| compound | symmetry | case | theory | remark | result |
|---|---|---|---|---|---|
| Li2La2Si3 | Cmcm, No. 63 | r²SCAN geometry, a < c < b setting | PBEsol + Boltzmann transport with a constant mean free path | the same calculation in r2SCAN missed its lab check; the mean Hall coefficient's sign depends on the scattering that is assumed; so anisotropic that a polycrystal's value can lie far from the mean | ordinary low-field Hall coefficient R_H for B ∥ a at 295 K (negative for electrons) -49.7 ×10⁻¹⁰ m³/C; initial slope dρ_H/dB of the ordinary Hall resistivity for B ∥ b at 295 K (negative if electron-like) 2.03 ×10⁻¹⁰ m³/C; ordinary Hall resistivity per unit field ρ_H/B at 295 K for weak B along c (negative for electron-like conduction) 10.6 ×10⁻¹⁰ m³/C; direction-averaged initial slope dρ_H/dB of the ordinary Hall resistivity at 295 K (negative if electron-like) -12.4 ×10⁻¹⁰ m³/C |
| gas-phase dissociative ionization e⁻ + Ni(CO)2(CNMe) → Ni(CO)2⁺ + CNMe + 2 e⁻ | - | CNMe: methyl isocyanide | r2SCAN-D4//ωB97X-D3(BJ) | not checked against measurements; the double hybrid and the other functionals disagree | 0 K thermochemical limit for the reaction 10.16 eV |
| α-cristobalite SiO2(101) surface with 2.4 OSi(CH3)3 and 2.4 OH groups per nm² | - | C atom (in C4H8O; bonded to 2 H and 2 C; one of 2 alike) of reacted butanal (turned into C5H11O (with CH3 from the slab, on Si)), 0.61 nm⁻² coverage | r2SCAN ΔSCF on r2SCAN+rVV10 geometries | its lab check passed, but had no case like this; one of several forms of this termination; other products may be lower | C 1s core-electron binding energy (CEBE) from the adsorbate-free substrate's vacuum level on a scale anchored to one measured line 289.67 eV |
| Ru (0001), bare | - | methoxo(methyl)bis(methylcyclopentadienyl)hafnium adsorbed on a full inhibitor layer of butanethiol (bound by BuSH → C4H9S* + ½ H2; 5.7 per nm²), 1.57 nm² periodic slab, gas held at 10 Pa | transition-state theory on r2SCAN+rVV10 | not checked against measurements; with estimated vibrations | log10 θ_eq of the intact molecule at 250 °C, neglecting reactions -10.1 |